crystal, space group, system, method, result
MoPt2-type Pt₂W, -, "zirconium at the tungsten position (Zr_W), sublattice concentration 1/9", mBEEF, average DOS within approximately ±0.4 eV of the Fermi level 0.487 states/eV per atom
YHOS, P21/m, "(010) surface, 7.7 Å film", r2SCAN+D3(BJ)-ATM, computed E_gap 3.23 eV